Relaxed structures from a DFT study of Si(CH3)2(CHCH2) adsorbed on Al/Cu-terminated θ-CuAl2(101)

They can include metastable forms and reference structures, such as a clean host or a free molecule. Learned potentials proposed many of the starting structures, and made any amorphous part.

A slab (Al48C4Cu24H9Si), relaxed in rev-vdW-DF2 with the first 30 atoms held:
86
Lattice="12.0884 0 0 -3.0221 11.6434 0 0 0 22.5" pbc="T T F"
Al 3.979 2.763 6
Al 10.023 2.763 6
Al 0.957 6.644 6
Al 7.001 6.644 6
Al -2.065 10.525 6
Al 3.979 10.525 6
Cu 0 1.254 6.348
Cu 6.044 1.254 6.348
Cu 3.022 5.135 6.348
Cu 9.066 5.135 6.348
Cu 0 9.016 6.348
Cu 6.044 9.016 6.348
Al 0.957 3.626 6.696
Al 7.001 3.626 6.696
Al 3.979 7.507 6.696
Al 10.023 7.507 6.696
Al 0.957 11.388 6.696
Al 7.001 11.388 6.696
Al 2.065 1.235 7.896
Al 8.11 1.235 7.896
Al -0.957 5.116 7.896
Al 5.088 5.116 7.896
Al 2.065 8.997 7.896
Al 8.11 8.997 7.896
Cu 3.022 3.607 8.244
Cu 9.066 3.607 8.244
Cu 0 7.488 8.244
Cu 6.044 7.488 8.244
Cu 3.022 11.369 8.244
Cu 9.066 11.369 8.244
Al 5.078 2.087 8.572
Al 11.12 2.079 8.587
Al 2.05 5.953 8.612
Al 8.072 5.959 8.582
Al -0.982 9.842 8.588
Al 5.075 9.839 8.588
Al 10.032 7.448 9.745
Al 3.969 7.465 9.726
Al 7.026 11.313 9.747
Al 0.964 3.562 9.763
Al 7.012 3.571 9.767
Al 0.959 11.325 9.752
Cu 2.994 2.043 10.129
Cu 9.075 2.024 10.131
Cu -0.013 5.92 10.148
Cu 2.995 9.805 10.121
Cu 9.052 9.799 10.143
Cu 6.009 5.923 10.192
Al 7.065 0.428 10.477
Al 0.957 0.494 10.508
Al 10.06 4.341 10.509
Al 0.936 8.271 10.493
Al 6.998 8.269 10.5
Al 3.989 4.389 10.55
Al 5.051 1.913 11.505
Al 8.124 5.911 11.514
Al 11.089 1.985 11.673
Al 2.054 5.905 11.652
Al 5.013 9.745 11.67
Al -1.012 9.766 11.667
Cu 3.034 0.429 12.03
Cu 9.125 0.365 12.018
Cu 0.03 4.308 12.039
Cu 2.977 8.214 11.99
Cu 9.101 8.186 12.031
Cu 6.061 4.237 12.064
Al 7.763 2.425 12.222
Al 1.666 2.514 12.341
Al -1.325 6.417 12.334
Al 4.972 6.832 12.294
Al 1.648 10.286 12.346
Al 7.733 10.253 12.358
C 5.396 4.793 14.028
H 4.391 4.359 14.13
C 5.445 6.267 14.187
Si 6.784 3.614 14.352
H 6.44 6.676 14.42
H 5.258 1.668 14.742
H 8.6 5.309 14.688
H 4.689 6.68 14.871
C 8.248 4.412 15.219
H 6.903 1.307 15.323
C 6.135 2.091 15.255
H 9.094 3.712 15.291
H 7.95 4.708 16.238
H 5.831 2.381 16.274

A slab (Al48C4Cu24H9Si), relaxed in rev-vdW-DF2 with the first 30 atoms held:
86
Lattice="12.0884 0 0 -3.0221 11.6434 0 0 0 22.5" pbc="T T F"
Al 3.979 2.763 6
Al 10.023 2.763 6
Al 0.957 6.644 6
Al 7.001 6.644 6
Al -2.065 10.525 6
Al 3.979 10.525 6
Cu 0 1.254 6.348
Cu 6.044 1.254 6.348
Cu 3.022 5.135 6.348
Cu 9.066 5.135 6.348
Cu 0 9.016 6.348
Cu 6.044 9.016 6.348
Al 0.957 3.626 6.696
Al 7.001 3.626 6.696
Al 3.979 7.507 6.696
Al 10.023 7.507 6.696
Al 0.957 11.388 6.696
Al 7.001 11.388 6.696
Al 2.065 1.235 7.896
Al 8.11 1.235 7.896
Al -0.957 5.116 7.896
Al 5.088 5.116 7.896
Al 2.065 8.997 7.896
Al 8.11 8.997 7.896
Cu 3.022 3.607 8.244
Cu 9.066 3.607 8.244
Cu 0 7.488 8.244
Cu 6.044 7.488 8.244
Cu 3.022 11.369 8.244
Cu 9.066 11.369 8.244
Al 5.035 2.069 8.588
Al 11.152 2.102 8.63
Al 2.037 5.962 8.585
Al 8.098 5.969 8.604
Al -0.982 9.841 8.571
Al 5.061 9.838 8.585
Al 6.989 3.547 9.747
Al 3.987 7.448 9.739
Al 10.053 7.479 9.742
Al 0.974 11.295 9.713
Al 6.999 11.326 9.748
Al 0.994 3.636 9.819
Cu 9.029 2.026 10.138
Cu 6.009 5.905 10.117
Cu 2.999 9.78 10.14
Cu 9.035 9.801 10.138
Cu 2.985 2.054 10.177
Cu -0.003 5.932 10.185
Al 9.883 4.419 10.423
Al 0.983 0.448 10.499
Al 6.997 0.466 10.499
Al 3.888 4.435 10.545
Al 6.98 8.264 10.485
Al 1.006 8.153 10.585
Al 11.031 1.919 11.646
Al 5.036 1.97 11.601
Al -0.997 9.694 11.612
Al 7.946 5.912 11.724
Al 5.031 9.751 11.654
Cu 3.063 0.338 11.945
Cu 9.045 0.408 12.035
Cu -0.288 4.251 11.953
Cu 6.023 4.284 12.019
Al 2.011 5.841 12.004
Cu 3.076 8.176 12.041
Cu 9.033 8.2 12.015
Al 1.608 2.501 12.272
Al 7.667 2.49 12.34
Al -1.515 6.348 12.271
Al 4.786 6.467 12.302
Al 1.673 10.231 12.34
Al 7.691 10.292 12.336
H 3.271 3.446 13.928
C 2.166 3.504 13.919
C 1.696 4.972 13.859
Si -0.112 5.307 14.265
H 0.35 7.79 14.436
H 2.294 5.609 14.546
H 1.817 2.98 14.828
H 11.218 3.055 15.076
C -0.141 7.032 15.067
H -1.159 7.38 15.295
C -0.966 4.092 15.428
H 10.049 4.322 15.506
H 0.427 6.964 16.012
H -0.525 4.162 16.437

A slab (Al48C4Cu24H9Si), relaxed in rev-vdW-DF2 with the first 30 atoms held:
86
Lattice="12.0884 0 0 -3.0221 11.6434 0 0 0 22.5" pbc="T T F"
Al 3.979 2.763 6
Al 10.023 2.763 6
Al 0.957 6.644 6
Al 7.001 6.644 6
Al -2.065 10.525 6
Al 3.979 10.525 6
Cu 0 1.254 6.348
Cu 6.044 1.254 6.348
Cu 3.022 5.135 6.348
Cu 9.066 5.135 6.348
Cu 0 9.016 6.348
Cu 6.044 9.016 6.348
Al 0.957 3.626 6.696
Al 7.001 3.626 6.696
Al 3.979 7.507 6.696
Al 10.023 7.507 6.696
Al 0.957 11.388 6.696
Al 7.001 11.388 6.696
Al 2.065 1.235 7.896
Al 8.11 1.235 7.896
Al -0.957 5.116 7.896
Al 5.088 5.116 7.896
Al 2.065 8.997 7.896
Al 8.11 8.997 7.896
Cu 3.022 3.607 8.244
Cu 9.066 3.607 8.244
Cu 0 7.488 8.244
Cu 6.044 7.488 8.244
Cu 3.022 11.369 8.244
Cu 9.066 11.369 8.244
Al 5.077 2.085 8.63
Al 11.101 2.08 8.589
Al 8.094 5.948 8.578
Al 2.033 5.954 8.579
Al -0.995 9.841 8.587
Al 5.057 9.846 8.57
Al 0.961 3.568 9.74
Al 3.962 7.446 9.738
Al 10.038 7.432 9.731
Al 7.031 11.334 9.69
Al 7.037 3.585 9.758
Al 0.942 11.322 9.754
Cu 2.977 2.029 10.145
Cu -0.028 5.916 10.128
Cu 6.006 5.918 10.121
Cu 2.963 9.794 10.128
Cu 9.081 2.028 10.22
Cu 9.052 9.81 10.154
Al 6.932 0.509 10.5
Al 10.054 4.307 10.546
Al 3.958 4.388 10.479
Al 7.059 8.164 10.458
Al 0.927 8.252 10.498
Al 0.787 0.57 10.616
Al 8.057 5.822 11.624
Al 2.013 5.886 11.638
Al 4.966 9.583 11.57
Al -1.021 9.762 11.627
Al 5.002 2.046 11.709
Cu 8.972 0.195 11.86
Cu 3.012 0.428 12.02
Al 10.982 2.1 12.05
Cu 6 4.334 11.992
Cu 0.066 4.35 12.022
Cu 9.109 8.114 11.986
Cu 2.971 8.166 12.032
Al 7.632 10.1 12.213
Al 1.695 2.571 12.314
Al 7.742 2.633 12.31
Al -1.351 6.368 12.34
Al 4.67 6.423 12.333
Al 1.617 10.263 12.338
C 10.171 1.801 13.912
C 8.772 2.425 14.039
Si 7.312 11.602 14.269
H 0.759 0.02 14.402
H 8.847 3.475 14.377
H 10.889 2.295 14.6
H 8.116 1.913 14.766
H 4.957 11.049 14.967
C 9.009 11.325 15.06
H 9.177 10.264 15.296
C 5.964 10.889 15.381
H 6.102 9.805 15.514
H -0.008 0.267 15.995
H 6.009 11.367 16.374

A slab (Al48C4Cu24H9Si), relaxed in rev-vdW-DF2 with the first 30 atoms held:
86
Lattice="12.0884 0 0 -3.0221 11.6434 0 0 0 22.5" pbc="T T F"
Al 3.979 2.763 6
Al 10.023 2.763 6
Al 0.957 6.644 6
Al 7.001 6.644 6
Al -2.065 10.525 6
Al 3.979 10.525 6
Cu 0 1.254 6.348
Cu 6.044 1.254 6.348
Cu 3.022 5.135 6.348
Cu 9.066 5.135 6.348
Cu 0 9.016 6.348
Cu 6.044 9.016 6.348
Al 0.957 3.626 6.696
Al 7.001 3.626 6.696
Al 3.979 7.507 6.696
Al 10.023 7.507 6.696
Al 0.957 11.388 6.696
Al 7.001 11.388 6.696
Al 2.065 1.235 7.896
Al 8.11 1.235 7.896
Al -0.957 5.116 7.896
Al 5.088 5.116 7.896
Al 2.065 8.997 7.896
Al 8.11 8.997 7.896
Cu 3.022 3.607 8.244
Cu 9.066 3.607 8.244
Cu 0 7.488 8.244
Cu 6.044 7.488 8.244
Cu 3.022 11.369 8.244
Cu 9.066 11.369 8.244
Al 5.066 2.087 8.586
Al 11.116 2.085 8.586
Al 2.047 5.957 8.589
Al 8.092 5.953 8.585
Al -0.993 9.83 8.578
Al 5.081 9.856 8.594
Al 0.985 3.549 9.726
Al 0.972 11.329 9.749
Al 7.014 11.36 9.738
Al 7.01 3.556 9.752
Al 3.99 7.45 9.756
Al 10.004 7.452 9.778
Cu 9.056 2.048 10.134
Cu 6.013 5.919 10.132
Cu 3.029 9.814 10.143
Cu 3.008 2.03 10.153
Cu -0.015 5.918 10.152
Cu 9.029 9.809 10.153
Al 1.062 8.261 10.435
Al 0.932 0.517 10.51
Al 7.009 0.51 10.499
Al 4.011 4.342 10.507
Al 10.051 4.384 10.546
Al 6.998 8.258 10.486
Al 8.098 5.862 11.536
Al -0.946 9.799 11.495
Al 2.076 5.868 11.615
Al 5.049 1.997 11.663
Al 11.068 1.992 11.68
Al 5.036 9.773 11.672
Cu 3.057 0.406 12.031
Cu 9.06 0.451 12.03
Cu 0.082 4.273 11.966
Cu 6.085 4.317 12.035
Cu 3.063 8.192 12.045
Cu 9.064 8.189 12.044
Al -0.699 7.017 12.245
Al 7.726 2.537 12.343
Al 4.703 6.398 12.335
Al 7.682 10.333 12.272
Al 1.667 2.471 12.362
Al 1.741 10.323 12.352
C 9.467 7.385 13.96
H 8.825 6.505 14.12
C -1.157 7.103 14.188
Si 8.588 8.99 14.34
H -0.604 7.945 14.633
H 6.389 7.875 14.733
H -1.483 10.454 14.65
H -0.965 6.187 14.761
C -2.378 10.205 15.24
C 6.992 8.621 15.274
H 6.38 9.526 15.397
H 9.177 11.145 15.445
H -2.052 9.771 16.2
H 7.23 8.216 16.271

A slab (Al48C4Cu24H9Si), relaxed in rev-vdW-DF2 with the first 30 atoms held:
86
Lattice="12.0884 0 0 -3.0221 11.6434 0 0 0 22.5" pbc="T T F"
Al 3.979 2.763 6
Al 10.023 2.763 6
Al 0.957 6.644 6
Al 7.001 6.644 6
Al -2.065 10.525 6
Al 3.979 10.525 6
Cu 0 1.254 6.348
Cu 6.044 1.254 6.348
Cu 3.022 5.135 6.348
Cu 9.066 5.135 6.348
Cu 0 9.016 6.348
Cu 6.044 9.016 6.348
Al 0.957 3.626 6.696
Al 7.001 3.626 6.696
Al 3.979 7.507 6.696
Al 10.023 7.507 6.696
Al 0.957 11.388 6.696
Al 7.001 11.388 6.696
Al 2.065 1.235 7.896
Al 8.11 1.235 7.896
Al -0.957 5.116 7.896
Al 5.088 5.116 7.896
Al 2.065 8.997 7.896
Al 8.11 8.997 7.896
Cu 3.022 3.607 8.244
Cu 9.066 3.607 8.244
Cu 0 7.488 8.244
Cu 6.044 7.488 8.244
Cu 3.022 11.369 8.244
Cu 9.066 11.369 8.244
Al 5.068 2.073 8.584
Al 11.13 2.087 8.591
Al 2.033 5.958 8.574
Al 8.092 5.963 8.596
Al -0.977 9.834 8.581
Al 5.058 9.84 8.586
Al 10.025 7.477 9.725
Al 0.985 11.298 9.716
Al 7.003 11.315 9.746
Al 0.966 3.603 9.772
Al 7.005 3.562 9.755
Al 3.994 7.445 9.753
Cu 3.022 2.026 10.149
Cu 9.034 2.035 10.13
Cu 6.027 5.917 10.141
Cu 3.006 9.79 10.147
Cu 9.044 9.802 10.137
Cu -0.046 5.924 10.154
Al 0.988 0.446 10.522
Al 7.015 0.466 10.505
Al 4.014 4.343 10.504
Al 9.989 4.394 10.474
Al 0.95 8.254 10.505
Al 6.991 8.262 10.496
Al 11.09 1.964 11.524
Al 2.06 5.891 11.511
Al 5.067 1.97 11.626
Al 8.033 5.893 11.675
Al -1.024 9.699 11.678
Al 5.034 9.756 11.657
Cu 3.096 0.326 11.954
Cu 9.093 0.427 12.027
Cu -0.067 4.31 12.046
Cu 6.069 4.292 12.037
Cu 3.056 8.164 12.031
Cu 9.031 8.206 12.03
Al 1.785 2.537 12.228
Al 7.698 2.493 12.332
Al 4.701 6.383 12.338
Al -1.379 6.492 12.257
Al 7.689 10.276 12.345
Al 1.674 10.207 12.369
C 0.157 3.452 13.977
H -0.608 2.677 14.141
C 1.557 2.953 14.177
Si -0.525 5.157 14.336
H 2.284 3.737 14.44
H 9.262 4.276 14.749
H 1.657 6.357 14.662
H 1.645 2.098 14.861
C 0.722 6.246 15.231
C 9.947 4.947 15.289
H 9.438 5.912 15.425
H 0.311 7.254 15.392
H 0.961 5.805 16.212
H 10.152 4.51 16.279
